Calculated properties

Crystal, Symmetry, System, Method, Remark, Result, lab value
ordered Ga₀.₁₂₅Al₀.₈₇₅N, Cm, "Ce-on-Al substitution, ordered compound, not a random alloy, Wyckoff site 4b, 4 × N at d_avg = 1.89 Å", G0W0 from r2SCAN + r2SCAN relaxation energies, less sure for a partly filled d or f shell; the host's gap may be too narrow; a doubtful quasiparticle; not converged with the cell's size; not checked against measurements, (1+/0) charge transition level above the VBM 2.91 eV, -
solid Fe2(C4H8Se2)(CO)6 (C4H8Se2 has SMILES CC(C[Se-])C[Se-]), -, "molecular crystal in the Pnma structure, primitive cell containing 4 formula units", r2SCAN+rVV10//rev-vdW-DF2, the same calculation in rev-vdW-DF2 missed its lab check on differences between like compounds; melting and decomposition are ignored, decimal logarithm of the saturated vapour pressure in Pa at 25 °C -2.7; decimal logarithm of the saturated vapour pressure in Pa at 50 °C -1.2; decimal logarithm of the saturated vapour pressure in Pa at 100 °C 1.2; decimal logarithm of the saturated vapour pressure in Pa at 150 °C 3.0; equilibrium sublimation temperature at p = 1 Torr 397 K, -
"In-Ga-Zn oxide (amorphous, 4:1:1 metal atomic ratio)", -, "O atom (bonded to 1 In, 1 Ga and 2 Zn; 3.95 Å from the defect) at an O vacancy with one H 3.2 Å away (charge -1; as H on metal; the missing O was bonded to 2 In, 1 Ga and 1 Zn; the metals nearest to the vacant site are Ga at 1.5 Å, In at 1.9 Å, In at 2.1 Å, Ga at 3.7 Å and In at 3.8 Å)", LAK on r2SCAN geometries, "such values missed their lab check; a learned potential made the glass; it may ionize in a larger cell; metals trap two of the electrons, and in HSE06 such forms are almost never as stable as charge +1; includes a lasting rearrangement of the glass", electric quadrupole coupling constant C_Q of the O-17 nucleus -3.02 MHz, -
α-aluminium oxide, -, "Cl-on-O substitution adjacent to an Al monovacancy, lowest-energy configuration for each charge state", DD-r2SCAN, not checked against measurements, "defect relaxation volume in charge state -2 at EF = E_VBM 11.1 Å^3; relaxation volume ΔV_rel of the -2 charge state, Fermi energy at the conduction band edge -5.0 Å^3; strain derivative of the defect formation energy, dE_f/dε, for biaxial tension in the (001) plane, q = -2, EF at the VBM -436 meV/%; minimum ∂E_form/∂ε over orientations, uniaxial tension along [100] with lateral relaxation, charge state -2, Fermi level at Ev -196 meV/%; maximum strain derivative of the defect formation energy over orientations, uniaxial tension along [100], charge state -2, Fermi level at the VBM -73 meV/%", -
t-ZrO₂:Ca (P42/nmc) with 6.25% Ca on the cation sublattice and 3.12% charge-compensating V_O on the O sublattice, -, "in-plane cell vectors of the polar phase's (111) plane scaled by 0% biaxial strain, own orientation of lowest energy, one special quasi-random Zr₃₀Ca₂O₆₂ cell", HSE06 on r2SCAN+rVV10 geometries, the same calculation in r2SCAN+rVV10 missed its lab check; the polar phase is strongly distorted, film energy relative to the polar orthorhombic phase (Pca2_1) film -11.4 meV per formula unit, -
bare hexagonal La2O3(0001), -, "surface O atom (bonded to O and 3 La; 1.4 Å below the adsorbate-free surface's top heavy atom) beside reacted ClF3 (split into ClF (on La) and 2 × F (on La)), coverage 0.83 per nm²", HSE06 ΔSCF on r2SCAN+rVV10 geometries, "its lab check passed, but had no case like this; other products may be lower; a little less sure, as it converged slowly", "O 1s binding energy (referenced to the vacuum level of the adsorbate-free surface, calibrated to one measured line) 536.25 eV", -
clean GaAs(110), -, "surface Ga atom (bonded to 3 As, and to O of the adsorbate; 0.4 Å below the adsorbate-free surface's top heavy atom; one of 2 alike) beside intact adsorbed O3, θ = 0.74 nm⁻²", HSE06 ΔSCF on r2SCAN+rVV10 geometries, "its lab check passed, but had no case like this; at best metastable, as a reacted form is lower; a bond of the surface opens", Ga 2p3/2 CLS relative to the substrate component 0.30 eV, -
reaction SiH₂CH₃* → SiHCH₃* + H* on Si-terminated ZrSi₂(021) (axes c < a < b), -, -, harmonic transition-state theory on optB88-vdW//rev-vdW-DF2, the same calculation in rev-vdW-DF2 missed its lab check on barriers, "log10 kf(200 °C) in s⁻¹ 7.8; log10 kf(300 °C) in s⁻¹ 8.7; log10 kf(400 °C) in s⁻¹ 9.4; log10(k_rev/s⁻¹) at 300 °C, per site at unit coverages 7.0", -
single H trapped at an O vacancy in amorphous In–Mg–O with an In:Mg cation ratio of 5:1, -, -, HSE, a learned potential made the glass; not checked against measurements; in r2SCAN it would probably ionise first at some sites, "standard deviation of the easiest single hop's barrier height over sites, for H hopping from metal to metal in charge state +1 0.53 eV", -
tantalum mononitride (TaN), P6̄m2, "free-standing (0001) nanofilm (thickness 0.72 nm), 5 atomic planes, Ta termination on each side, ordered H adsorption on the top surface at 6.7 atoms nm⁻², [112̄0] transport at 300 K", r²SCAN, "not checked against measurements; magnetic here, unlike the bulk, perhaps spuriously; functionals differ widely on its moments; not relaxed again in its lowest spin state; another spin state competes", width-normalised ballistic conductance for a chemical potential shift of -0.2 eV 5.49 G₀/nm; width-normalised ballistic conductance for a chemical potential shift of -0.1 eV 4.74 G₀/nm; width-normalised ballistic conductance for a chemical potential shift of +0.1 eV 3.00 G₀/nm; width-normalised ballistic conductance for a chemical potential shift of +0.2 eV 2.57 G₀/nm, -
the second transition state in the aqueous cleavage of the Si-As bond of SiF3-AsH2 (a cluster model of arsenic-doped silicon) by F⁻, -, "3 further explicit waters, etchant at 1 mol/L, associative path; at this point: Si-O forms", B3LYP-D4/C-PCM, -, Si–As distance to the leaving group 2.412 Å; magnitude of the imaginary vibrational frequency 74 1/cm; internuclear distance of the nascent Si–O bond 2.782 Å; forming bond–leaving group bond angle 79 degrees, -
"Ge(100)-(2×1), with one F on each dimer atom", -, "etch step (*Ge)GeF3 + H2O(g) → *GeH + GeF3(OH)(g) (H2O breaking the last Ge-Ge back bond; once the site has reacted with 2 F2), 1.28 nm² cell", r2SCAN+rVV10, may include the relief of strain in an etched pit; other bonds change too, interatomic distance between the newly bonded Ge and H atoms in the product 1.52 Å, -
amorphous In-Ga-Zn oxide (In:Ga:Zn = 1:1:4), -, "Zn atom (bonded to 5 O; 3.45 Å from the defect) at interstitial H (charge -1; as H on metal; nearest metals Zn at 1.7 Å, In at 2.0 Å, Zn at 2.8 Å, In at 3.3 Å and Zn at 3.4 Å)", HSE06 on r2SCAN geometries, such values missed their lab check; a learned potential made the glass; usually not the lowest form at this charge, electric quadrupole interaction constant C_Q(⁶⁷Zn) -19.0 MHz, -
gaseous SnH2(iPr), -, name: dihydrido(isopropyl)tin, G0W0@ωB97X-D3(BJ)//ωB97X-D3(BJ), not checked against measurements, "binding energy of occupied level 7, counted from the highest, with levels of like energy grouped 12.4 eV; binding energy of occupied level 8, counted from the highest, with levels of like energy grouped 13.8 eV; binding energy of occupied level 9, counted from the highest, with levels of like energy grouped 14.2 eV; binding energy of occupied level 10, counted from the highest, with levels of like energy grouped 14.6 eV; binding energy of occupied level 11, counted from the highest, with levels of like energy grouped 15.5 eV; binding energy of occupied level 12, counted from the highest, with levels of like energy grouped 16.1 eV", -
the gas-phase abstraction Ru(Me-amd)2(CO)2 + OH → Ru(CH3NC(CH2)NCH3)(Me-amd)(CO)2 + H2O, -, "Me-amd: N,N'-dimethylacetamidinate", PW6B95-D3(BJ)//ωB97X-D3(BJ), the same calculation in ωB97M-V missed its lab check on activation energies, activation enthalpy at 298 K relative to the separated reactants on the doublet surface -13.2 kJ/mol, -
dissociation of adsorbed SiI₂CH₃ into adsorbed SiICH₃ and I on Mo/Si-terminated tetragonal MoSi₂(110), -, -, r2SCAN+rVV10//rev-vdW-DF2, not checked against measurements, ΔE of reaction with adsorbates at infinite separation 0.17 eV, -
rutile titania, -, "Os-on-Ti substitution, charge +1, spin 3/2, about D2h symmetry, nucleus: Os with 6 O at 1.94 to 1.96 Å, part of the defect and with the most spin", PBEsol on HSE06 geometries, "transition-metal guests' couplings missed their lab check; the orbital term is left out, and may be large; the isotropic part lacks core polarization", b(¹⁸⁹Os) (with A∥ = a + 2b) -2.94 MHz, -
ditantalum silicide (Ta₂Si), I4/mcm, "free-standing (101) nanofilm (thickness 1.17 nm), 18-atomic-layer slab, Ta-terminated on both sides, unrelaxed spacing of 0.34 Å to the subsurface Si layer", RPBE on rescaled r2SCAN geometries, -, "g(EF), electronic density of states per atom at the Fermi level 0.813 states/(eV atom)", -
an extra O atom in amorphous TaB2, -, mean over cells, r²SCAN, "not checked against measurements; a saddle's energy may be too low, if the glass itself settled; a most stable site has a host atom moved to another place, and a lower one may have been missed; one hop may have a higher saddle; an unconverged hop may be higher; a learned potential made the glass", ZPE correction to ED -0.02 eV, -
polar orthorhombic (Pca21) Hf₀.₅Zr₀.₅O₂ with Si on 3.12% of the cation sites and Ce on 3.12% of the cation sites, -, "cell relaxed to zero stress, single Hf₁₅Zr₁₅SiCeO₆₄ SQS, all units switched together through Pbcm, oxygen penetrating the cation planes", r2SCAN+rVV10, -, mean anion–cation relative displacement 0.744 Å; effective charge of an anion over its travel -2.04 e, -
aqueous-phase HBr attack cleaving the Ti–N linkage of the Ti(OH)₃-NHTi(OH)₃ cluster representing an oxidized titanium nitride surface, -, "extra explicit H2O: 3, etchant: 1 mol/L, preassociated, pathway: metal binds incoming ligand first", LC-ωPBE-D3(BJ)/SMD//B3LYP-D4, "this method missed its lab check; no saddle was found, so a constrained structure stands in for it; includes the metal's uptake of water; the metal may hold too few waters; forms with a further bridge, which can be much lower, were left out", "Gibbs energy at 25 °C of the second transition state, where the titanium–nitrogen bond breaks, referenced to infinitely separated reactants -26.0 kJ/mol", -
ordered Ga₀.₂₅Al₀.₇₅P, P4̄3m, "Ni-on-Ga substitution, ordered alloy", r2SCAN with HSE06 band edges, such peaks were too low in GaN; this method missed its lab check on levels, PL peak position for radiative electron capture by the 0 charge state 1.04 eV, -
Ge vacancy near the SiO₂/Ge(001) interface, -, "3.4 Å from interface 1 into the Ge, bonded to 4 Ge atoms", TASK, one site in one model; one charge is only metastable; not converged with the cell's size; the same calculation in HSE06 missed its lab check, Fermi energy relative to the Ge VBM at which charge states -2 and -3 are equally stable 0.79 eV; Fermi energy relative to the Ge VBM at which charge states -3 and -4 are equally stable 1.12 eV, -
"In-Ga-Zn oxide (amorphous, 1:3:6 metal atomic ratio)", -, "O atom (neighbours Ga at 1.81 Å (which has 4 O), Zn at 1.90 Å (4 O), Zn at 1.97 Å (4 O); 2.46 Å from the defect) at an O vacancy (charge 0; the missing O was bonded to 2 Ga and 2 Zn; nearest metals Ga at 1.5 Å, Zn at 1.6 Å, Zn at 2.3 Å, Ga at 2.7 Å and Ga at 3.5 Å), smeared by 1 eV, energy axis anchored to the peak position measured for ZnO", r2SCAN with a full core hole, not checked against measurements; a learned potential made the glass, O K-edge absorption intensity at the top of peak 1 of 4 (as a cross section) 0.57 Mb; cross section at the 2nd of 4 maxima in the O K-edge NEXAFS 1.22 Mb; O K-edge XANES peak cross-section (peak 3 of 4) 1.07 Mb; O K-edge absorption cross section at the 4th of 4 peaks 0.52 Mb, -
rutile stannic oxide, P4₂/mnm, "diffusion of interstitial N, path: the lowest for long-range travel along one line, charge +3", r²SCAN, not checked against measurements, "migration barrier 0.66 eV; activation volume for migration (positive when the barrier increases with pressure) -2.8 Å^3; rate of change of the diffusion barrier with equibiaxial tensile strain in the (001) plane 35 meV/%; smallest signed change in migration barrier per unit tensile strain over all orientations, uniaxial stress along [100] -13 meV/%; (∂Em/∂ε)_max over orientations, uniaxial stress along [100], tension positive 28 meV/%", -
Co, P63/mmc, "(20-21) surface, unreconstructed, terrace ending in a close pair of planes, vicinal to (10-10), lowest-energy edge termination in PBEsol, whose least coordinated atom is Co with 8 neighbours", RPBE on rescaled PBEsol geometries, not checked against measurements, E_vac − EF 4.54 eV, "Co (hcp, P63/mmc): work function = 5 eV"
interstitial O at the Σ3 (111)[1-10] symmetric tilt grain boundary in diamond-cubic Si, -, "charge state 0, single solute atom in a 1.16 nm² boundary cell", DD-PBE0, not checked against measurements, energy change on moving the solute from an interstitial site in bulk Si to the most stable segregation site -0.03 eV, -
amorphous Ga-Zn oxide (Ga:Zn = 2:1), -, "O atom (bonded to 2 Ga and 1 Zn; 2.74 Å from the defect) at an O vacancy (charge 0; the missing O was bonded to 2 Ga and 1 Zn; nearest metals Ga at 1.4 Å, Ga at 1.7 Å, Zn at 2.3 Å, Ga at 3.1 Å and Ga at 3.1 Å)", LAK on r2SCAN geometries, such values missed their lab check; a learned potential made the glass, electric quadrupole coupling constant C_Q of the O-17 nucleus 5.57 MHz, -
"two WSSe layers sliding from AbA BcB to AbA CaC stacking, the top one Se-W-S and the bottom one S-W-Se from below", -, "layers pressed together at 8 GPa, registry given from bottom to top, anions as capital letters", DFT-LDA, not checked against measurements, second-order 2D elastic constant C11 of a single sheet 145.8 N/m; second-order 2D elastic constant C12 of a single sheet 27.4 N/m, -
amorphous Ga-Zn-O with Ga:Zn = 1:5, -, "O atom (bonded to 1 Ga and 3 Zn; 3.80 Å from the defect) at interstitial H (charge -1; as a hydroxyl; nearest metals Zn at 2.4 Å, Zn at 2.5 Å, Zn at 2.6 Å, Zn at 2.6 Å and Zn at 2.8 Å)", LAK on r2SCAN geometries, "such values missed their lab check; a learned potential made the glass; it may ionize in a larger cell; metals trap two of the electrons, and in HSE06 such forms are almost never as stable as charge +1; includes a lasting rearrangement of the glass", electric quadrupole coupling constant C_Q of the O-17 nucleus 2.97 MHz, -
cubic strontium titanium oxide, Pm3̄m, Rh-on-Sr substitution, r2SCAN with HSE06 band edges, less sure for a partly filled d or f shell; a charge may not be stable; the host's gap is unsure, (1+/0) charge transition level above the VBM 2.41 eV; (1+/0) charge transition level below the CBM 0.92 eV; (0/1−) charge transition level above the VBM 2.47 eV; (0/1−) charge transition level below the CBM 0.86 eV, -
SiO₂ on Si₀.₇₅Ge₀.₂₅(001) with the in-plane lattice parameter of the Si₀.₇₅Ge₀.₂₅ fixed to that of Si, -, "Si dangling bond (backed by two Si and one Ge, a model of the Pb1 centre) near the interface, 1.0 Å into the Si0.75Ge0.25 from interface 1, total charge 0, reaction: Si• + NH3 → Si-NH2 + H", RPBE, "one path at one site in one model; the bonds that change differ from those named; the released atom ends up bonded, not free; not checked against measurements", activation energy of the forward reaction 1.61 eV, -